Simulation summary

formula  system  method  Wiberg index of the silver–carboxyl oxygen bond
[Ag(C$_3$H$_2$O$_4$)$_2$]³⁻ trianion in the aqueous phase  linear, singlet, ligand bound by 2 carboxyl O; ligand, in any protonation state: malonate  ωB97M-V/SMD//B3LYP-D4 with no outer waters  0.23